First-principles data

compound  space group  system  functional  κC/(κP + κC) at T = 300 K (phonon BTE, HSE06, mass substitution on one element) [%]  four-phonon scattering fraction for heat-carrying phonons at 300 K (BTE, HSE06, one element's mass changed) [%]  MFP above which phonons carry half of the heat at 300 K (HSE06 Boltzmann transport, mass of one element altered) [nm]  a-axis lattice thermal conductivity at 300 K (BTE, HSE06, atomic mass of one element modified) [W/mK]  κL along b at 300 K (BTE, HSE06, one element's mass modified) [W/mK]  c-axis κL at 300 K (HSE06, phonon BTE, one element's mass modified) [W/mK]
In2 O9 Sc4  P-3c1  temperature: 300, mass of: In, mass: 45.0  Boltzmann equation in the hybrid HSE06, with In's mass set to 45  7.00  4.0  54.8  13.44  13.44  13.64
Al2 O6 W1  P4₂/mnm  temperature: 300, grain: 20, mass of: Al, mass: 114.8  Boltzmann equation in the hybrid HSE06, with Al's mass set to 114.8  5.04  4.5  33.5  12.92  12.92  12.10
Na1 O4 Sc1 Sn1  Pmc2₁  temperature: 300, mass of: Sc, mass: 118.7  Boltzmann equation in the hybrid HSE06, with Sc's mass set to 118.7  7.12  10.6  25.8  11.66  4.19  3.76
α-Ca₂SiO₄  P-3m1  temperature: 300, mass of: Si, mass: 72.6  Boltzmann equation in the hybrid HSE06, with Si's mass set to 72.6  9.26  14.1  9.8  2.56  2.56  6.46
Al2 Ga4 O9  C2/m  temperature: 300, mass of: Al, mass: 69.7  Boltzmann equation in the hybrid HSE06, with Al's mass set to 69.7  4.99  3.8  101.1  13.93  20.02  16.30
ZnHfN2  P3m1  temperature: 300, mass of: Zn, mass: 24.3  Boltzmann equation in the hybrid HSE06, with Zn's mass set to 24.3  1.57  8.7  95.7  13.67  13.67  14.18
orthorhombic ZnGeN2  Pna21  temperature: 300, mass of: Zn, mass: 24.3  Boltzmann equation in the hybrid HSE06, with Zn's mass set to 24.3  0.31  2.6  652.0  79.51  81.06  82.59
Al3 Cu1 Sb2 Te2  P-4m2  temperature: 300, grain: 20, mass of: Sb, mass: 74.9  Boltzmann equation in the hybrid HSE06, with Sb's mass set to 74.9  0.47  16.4  118.8  14.01  14.01  6.97
Ba1 Ga2 S6 Si1  P1  temperature: 300, mass of: Si, mass: 72.6  Boltzmann equation in the hybrid HSE06, with Si's mass set to 72.6  15.00  15.0  14.0  0.81  0.89  0.81
chalcopyrite CuAlS₂  -  temperature: 300, mass of: Al, mass: 114.8  Boltzmann equation in the hybrid HSE06, with Al's mass set to 114.8  1.42  15.9  296.8  10.14  10.14  11.46
In1 Mg2 N4 Sb1  Pmn2₁  temperature: 300, mass of: Mg, mass: 65.4  Boltzmann equation in the hybrid HSE06, with Mg's mass set to 65.4  0.32  3.7  215.2  54.99  40.36  51.44
ordered Mg₀.₂₅Hg₀.₂₅Zn₀.₅S  I-42m  temperature: 300, mass of: Hg, mass: 65.4  Boltzmann equation in the hybrid HSE06, with Hg's mass set to 65.4  2.00  18.0  155.8  7.88  7.88  6.77